Simulation summary

Crystal	Symmetry	Case	Method	Result
NbKS2	P-6m2	-	r²SCAN	calculated direct band gap 1.379 eV
In2C3N6	C2/m	+3% uniaxial strain along [100]	B3LYP	calculated direct band gap 3.105 eV
Hg3BeTeS3	R3m	-0.8% uniaxial strain along [1-100]	HSE06	calculated direct band gap 1.258 eV; elastic strain energy 0.258 meV atom⁻¹; applied uniaxial stress (σ > 0 for tension) -0.417 GPa
ZnHfN2	P3m1	at 20 GPa	PBEsol+SOC	calculated direct band gap 2.825 eV